r²SCAN run on Gd5Y3O12 (space group No. 24), (111)-oriented surface finished: surface energy = 1.0 J/m²
r²SCAN run on MoNiB2 (space group No. 62), (210)-oriented surface, no spin finished: surface energy = 2.5 J/m²
r2SCAN+rVV10 run on LaGe (space group Pnma), (010) surface finished: surface energy = 1.0 J/m²
r²SCAN run on KPt3Ga2 (space group No. 191), (10-11)-oriented surface finished: surface energy = 1.2 J/m²
r²SCAN run on V5Te8 (space group No. 12), (010)-oriented surface finished: surface energy = 0.5 J/m²
r²SCAN run on Ca6Pt5 (space group No. 71), (013)-oriented surface finished: surface energy = 0.9 J/m²
r²SCAN run on Mg16Hf7MoO32 (space group No. 12), (001)-oriented surface finished: surface energy = 0.8 J/m²
r²SCAN run on NbBe4 (space group No. 139), (105)-oriented surface finished: surface energy = 3.1 J/m²